DFT results

In2PBi (space group I-42d) was studied in PET-OMAD-S (machine-learned potential), where its lattice thermal conductivity at room temperature, averaged over x, y and z equals 3.696 W/m·K, its lattice thermal conductivity perpendicular to the c axis at room temperature equals 3.978 W/m·K, its c-axis lattice thermal conductivity at room temperature equals 3.132 W/m·K and its Tr(κL)/3 at room temperature with zero isotopic mass variance equals 3.698 W/m·K.

KNa2H3F6 (space group C2/m) was studied in DFT (r2SCAN), where its formation enthalpy equals -2.39 eV per atom.